Calculated properties

euclase (BeAlSiO₄(OH)), positive charge carriers (holes)
functional: HSE06 with spin–orbit coupling
thermopower at 900 K for a doping level of 1e+18 cm⁻³: 810 μV/K
thermopower at 900 K for a doping level of 1e+19 cm⁻³: 612 μV/K
thermopower at 900 K for a doping level of 1e+20 cm⁻³: 413 μV/K
thermopower at 900 K for a doping level of 1e+21 cm⁻³: 214 μV/K

tetragonal Ag₂HgSnS₄ [#121], free carriers (electrons)
functional: r2SCAN with spin–orbit coupling
remark: The undoped crystal's own electrons and holes change the coefficient by 10 μV/K or more up to 10¹⁸ per cm³ at 600 K and up to 10¹⁹ at 900 K, and the second set's often at heavier doping and lower temperature too. Those values hang on the gap, and on giving electrons and holes the same relaxation time. r2SCAN usually makes a gap too narrow. HSE06 gives these bands a gap of 0.96 eV
thermopower at 900 K for a doping level of 1e+18 cm⁻³: -131 μV/K
thermopower at 900 K for a doping level of 1e+19 cm⁻³: -149 μV/K
thermopower at 900 K for a doping level of 1e+20 cm⁻³: -75 μV/K

trigonal Ge₃TeSe₂ [#156], positive charge carriers (holes)
functional: r2SCAN with spin–orbit coupling
remark: The undoped crystal's own electrons and holes change the coefficient by 10 μV/K or more up to 10¹⁸ per cm³ at 600 K and up to 10¹⁹ at 900 K, and the second set's often at heavier doping and lower temperature too. Those values, of which some even have their sign reversed, hang on the gap, and on giving electrons and holes the same relaxation time. r2SCAN usually makes a gap too narrow. HSE06 gives these bands a gap of 0.55 eV
thermopower at 900 K for a doping level of 1e+18 cm⁻³: -48 μV/K
thermopower at 900 K for a doping level of 1e+19 cm⁻³: 188 μV/K
thermopower at 900 K for a doping level of 1e+20 cm⁻³: 252 μV/K
thermopower at 900 K for a doping level of 1e+21 cm⁻³: 105 μV/K

FeSi-type PdAl, positive charge carriers (holes)
functional: r2SCAN with spin–orbit coupling
remark: The undoped crystal's own electrons and holes change the coefficient by 10 μV/K or more up to 10²¹ per cm³ at 300 K, up to 10²¹ at 600 K and up to 10²¹ at 900 K, and the second set's often at heavier doping and lower temperature too. Those values hang on the overlap, and on giving electrons and holes the same relaxation time. HSE06 gives these bands no gap
thermopower at 900 K for a doping level of 1e+18 cm⁻³: 32 μV/K
thermopower at 900 K for a doping level of 1e+19 cm⁻³: 32 μV/K
thermopower at 900 K for a doping level of 1e+20 cm⁻³: 32 μV/K
thermopower at 900 K for a doping level of 1e+21 cm⁻³: 33 μV/K